Computed values

* TlVO2F2 [Pbcm]: r2SCAN cell volume per atom 16 Å³ per atom